Simulation summary

Q: What does B3LYP-D4/C-PCM with no outer waters give for TeO2(C6H4O2)(OH)2²⁻ (aq) (octahedral, singlet, ligand bound by 2 phenolic O; ligand, in any protonation state: catecholate)?
A: The harmonic frequency of the highest-energy normal mode is 3756 1/cm.

Q: What does HSE06 hybrid DFT give for a P vacancy near the HfO2/In-terminated InP(001) interface (8.0 Å deep in InP, measured from interface 1 (upper cation-terminated (001) face of InP against HfO2), 4 In neighbours) (remark: one site in one model; not converged with the cell's size; this method missed its lab check)?
A: The ε(+3/+1) − E_VBM, InP is 0.23 eV, the (+3/+1) charge transition level below the CBM of InP is 1.09 eV, the (+3/+1) charge transition level above the a-HfO2 VBM is 2.02 eV, the E_CBM(a-HfO2) − ε(+3/+1) is 3.53 eV, the ε(+1/-1) − E_VBM, InP is 1.06 eV and the (+1/-1) charge transition level below the CBM of InP is 0.26 eV.

Q: What does CCSD(T)//ωB97X-D3(BJ) give for the reaction MoCl4(OH)(g) → MoCl3(OH)(g) + Cl(g) (remark: not checked against measurements; some of this molecule's thresholds have a large triples correction)?
A: The 0 K bond dissociation energy is 2.23 eV.

Task: estimate the rev-vdW-DF2 result for the band of the Si-O stretch of OH bonded to Si (mixed with the bend of OH bonded to Si; motion of the slab's own bonds; the lower in wavenumber of 2 such; 2 modes per cell) at the reacting site before the step O-MoOCl3* + H2O → O-MoOCl2(OH)* + HCl (earlier: MoOCl4 binds at O-H and loses Cl as HCl) on hydroxylated α-cristobalite SiO2(101) (single silanols, 4.9 OH/nm²) (lateral cell size 1.6 nm²) (remark: not checked against measurements; less sure, as it couples to atoms that were held).
Answer: IR band intensity per simulation cell (electric field along the surface normal) 59 km/mol

Task: estimate the r2SCAN with HSE06 band edges result for an Au_{In} center in ordered In0.25Al0.75P in P-43m (atomically ordered alloy) (remark: such peaks were too low in GaN).
Answer: PL peak position for radiative electron capture by the 0 charge state 1.19 eV

Task: estimate the HSE06 on r2SCAN+rVV10 geometries result for wurtzite AlN with Zn on 8.33% of the cation sites and Ge on 8.33% of the cation sites (stress-free, one quasi-random Al40Zn4Ge4N48 cell, lowest unconstrained path found for polarization reversal in 48 formula units) (remark: not checked against measurements).
Answer: energy barrier for polarization reversal 89.7 meV per formula unit

Task: estimate the DD-PBE0 on HSE06 geometries result for an Au_{Ge} center in Ge-I (at the measured lattice, charge -2, spin 1/2, about Cs symmetry, nucleus: Ge with 4 Ge at 2.45 to 2.46 Å, 6.03 Å from the atom with the most spin, mean of 2 alike) (remark: sensitive to the k-mesh; the isotropic part lacks core polarization).
Answer: isotropic hyperfine coupling A_iso of the ⁷³Ge nucleus -14.5 MHz and ⁷³Ge axial hyperfine parameter b (defined by A∥ = a + 2b) -1.83 MHz

Q: What does rev-vdW-DF2 give for SiCl4 adsorbate on delta-Ni2Si(100) indexed with b < a < c, Ni termination, precovered with PF3 at 2.9 nm⁻² (simulation cell of 1.05 nm² in the surface plane)?
A: The nearest-neighbour Cl_ads–Ni_surf distance is 2.30 angstrom and the d_max(Cl-Si) within the adsorbate is 2.09 angstrom.

Q: What does DFT-LDA give for Gd-substituted polar orthorhombic Hf0.75Zr0.25O2 with Gd on 6.25% of cation sites and 1.56% of the O sites vacant to compensate it (relaxed lattice parameters and positions (zero stress), one Hf23Zr7Gd2O63 SQS, no configurational averaging) (remark: not checked against measurements)?
A: The a-axis lattice constant is 5.206 angstrom, the b lattice parameter is 5.005 angstrom and the c is 5.037 angstrom.

Q: What does PBEsol ΔSCF on r2SCAN+rVV10 geometries give for a C atom (in C4H12NSi; bonded to 3 H and C; one of 2 alike) of the adsorbed product of the step O-H* + SiH2(NEt2)2 → O-SiH2(NEt2)* + HNEt2 on hydroxylated anatase TiO2(001), with 4.7 terminal OH per nm² (coverage 0.78 per nm²) (remark: not checked against measurements; the real surface's full reconstruction is left out; the product may have lower forms)?
A: The core-level C 1s binding-energy shift relative to C bonded to 3 H and C in gaseous SiH2(NEt2)2 is -0.41 eV.

Task: estimate the r2SCAN+rVV10 result for one Sb adatom on H-terminated Ru(0001) with H in every fcc hollow (remark: this method missed its lab check on barriers).
Answer: lowest hopping diffusion barrier 1.018 eV

Q: What does HSE06 hybrid DFT give for the Sn_{Hf}-Ta_{Hf} associate in monoclinic HfO2 in P21/c (M_tot = 1 μ_B at q = -2, M_tot = 2 μ_B at q = -3) (remark: the pair isn't bound at some charges; such values missed their lab check)?
A: The lattice relaxation energy in charge state -2, starting from the relaxed structure of charge state -3 is 0.82 eV, the electron–phonon coupling strength (Huang–Rhys factor) in charge state -2, from the geometry of charge state -3 is 17, the effective phonon energy at charge -2, -2/-3 configuration coordinate is 39 meV, the lattice relaxation energy in charge state -3, starting from the relaxed structure of charge state -2 is 0.73 eV, the electron–phonon coupling strength (Huang–Rhys factor) in charge state -3, from the geometry of charge state -2 is 16 and the effective phonon energy at charge -3, -2/-3 configuration coordinate is 37 meV.

Task: estimate the DFT (PBEsol) result for the band of the bend of CH bonded to two C and Pt (mixed with the rock of CH3 bonded to Pt; the 6th highest in wavenumber of 6 such; 3 modes per cell) at the reacting site after the step Pt(MeCp)Me3 → C9H15Pt* + H* (Pt(MeCp)Me3 dissociates at a C-H bond of the ring's methyl) on Ir(111) with 0.25 ML of O in fcc hollows, (2×2) (lateral cell size 1.0 nm²) (remark: such values missed their lab check in r2SCAN+rVV10; the product may have lower forms).
Answer: intensity-weighted average harmonic wavenumber 811 1/cm

Task: estimate the HISS result for oxygen vacancy (V_O) in the vicinity of the SiO2/Si(110) interface (layer: amorphous SiO2, distance from interface 1: 2.4 Å, bonded atoms: 2 Si) (remark: one site in one model; shallow levels aren't counted).
Answer: most stable charge state over the full Si bandgap 0.00 e

Task: estimate the HISS result for Cr on Zn's site in wurtzite ZnO in P63mc (net spin 2 μB at charge +2 and 3 μB at charge +1).
Answer: mass-weighted lattice relaxation ΔQ between the +2 and +1 charge states 2.18 amu^½ Å and largest single-atom relaxation between charge states +2 and +1 0.19 angstrom

Task: estimate the HSE06-D3(BJ)//r2SCAN+rVV10 result for the reaction TiCl4 → TiCl3* + Cl* (dissociative adsorption) on bare GaN(10-10) (periodic cell with a 0.99 nm² cross section).
Answer: calculated energy gap of the unreacted thin slab including surface states 2.82 eV, pre-reaction HOMO level of the slab relative to E_vac -6.32 eV and vacuum-referenced LUMO level of the slab prior to the reaction -3.50 eV

Task: estimate the PBEsol on r2SCAN geometries result for an In_{Co} center in CoSi2 in Fm-3m (remark: not checked against measurements).
Answer: solution energy of In relative to bulk In and bulk Co 4.17 eV

Q: What does r2SCAN+rVV10 give for the band of the symmetric Al-O stretch of OH bonded to two Al (one mode per cell) on amorphous Al2O3 surface model (OH coverage = 7.2 nm⁻²) (lateral cell size 1.1 nm²) (remark: such values missed their lab check in r2SCAN+rVV10; one small patch, and a learned potential made the glass; less sure, as it couples to atoms that were held)?
A: The vibrational frequency in the harmonic approximation is 632 1/cm.

Task: estimate the TASK result for C interstitial near the interface of SiO2 on the (0001) and (000-1) faces of 4H-SiC, model 3 (1.5 Å into 4H-SiC from interface 1 (Si-face (0001), SiO2/4H-SiC), 2 C + 1 Si bonds at q = +2, 1 C + 3 Si bonds at q = -2) (remark: one site in one model; one charge is only metastable; the defect moves or rebonds away from this site; its depth differs with its charge; the same calculation in HSE06 missed its lab check).
Answer: (+2/+1) charge transition level above the VBM of 4H-SiC -0.47 eV

Task: estimate the r2SCAN+rVV10//rev-vdW-DF2 result for CH2CC(ads) → CHCC(ads) + H(ads) on Al-terminated NiAl(100) (remark: not checked against measurements).
Answer: reaction energy for separately adsorbed reactants and products -0.11 eV

Task: estimate the PBEsol on HSE06 geometries result for a Li_{Ga} center in β-Ga2O3 in C2/m (charge +1, spin 3/2, on the Ga site with 4 O at a mean 1.84 Å, about Cs symmetry, nucleus: Ga with 4 O at 1.83 to 1.86 Å, 5.33 Å from the atom with the most spin) (remark: the ground state is unsure; the isotropic part lacks core polarization).
Answer: ⁶⁹Ga isotropic hyperfine coupling -16.1 MHz and anisotropic part (A∥ − a_iso)/2 of the ⁶⁹Ga hyperfine interaction 0.45 MHz

Q: What does r2SCAN meta-GGA give for RuSi in Pm-3m (in uniaxial strain normal to (100), lateral lattice held) (remark: run without spin, though a magnetic state lies lower at the highest stress; past the first instability in r2SCAN)?
A: The volume change at 30% tensile strain is 30.0 %, the volume change at 33% tensile strain is 33.0 %, the volume change at 36% tensile strain is 36.0 %, the volume change at 39% tensile strain is 39.0 %, the volume change at 42% tensile strain is 42.0 % and the volume change at 45% tensile strain is 45.0 %.

Q: What does DFT-LDA give for monoclinic (P21/c) Hf0.5Zr0.5O2 with uncompensated vacancies on 3.12% of the O sites (clamped to the polar phase's (111) plane at 0% biaxial strain, in its own lowest orientation, one quasi-random Hf16Zr16O62 cell) (remark: not checked against measurements; the monoclinic phase is strongly distorted)?
A: The total energy relative to the ferroelectric orthorhombic (Pca2_1) film is 65.4 meV per formula unit.

Q: What does B2GP-PLYP-D3(BJ)//ωB97X-D3(BJ) give for gaseous NiMe2(tmeda) (name: dimethyl(tetramethylethylenediamine)nickel) (remark: not checked against measurements; spin-contaminated)?
A: The IE_v is 6.30 eV and the adiabatic ionisation energy is 6.30 eV.